Calculated properties

formula & system & method & remark & result \\
\hline
low-density a-InGaZnO4 (ρ = 5.24 g/cm³) & Zn atom (with a share of the trapped electrons; neighbours O at 1.90, 1.98 and 2.20 Å; nearest metal Ga at 2.51 Å; 1.75 Å from the defect) at an O vacancy (charge 0; the missing O was bonded to 1 Ga and 3 Zn; nearest metals Ga at 1.6 Å, Zn at 1.7 Å, Zn at 2.5 Å, Zn at 2.6 Å and Zn at 3.7 Å) & LAK on r2SCAN geometries & such values missed their lab check; a learned potential made the glass & ⁶⁷Zn NMR quadrupolar coupling parameter C_Q 27.1 MHz; EFG asymmetry parameter η 0.51 \\
α-quartz silica & Ge_Si–N_O, charge 0, spin 1/2, about C1 symmetry, nucleus: O with 1 Si at 1.61 Å and 1 Ge at 1.73 Å, 2.84 Å from the atom with the most spin & HSE06 hybrid DFT & - & integrated p spin density inside the atomic PAW sphere 0.014 electrons \\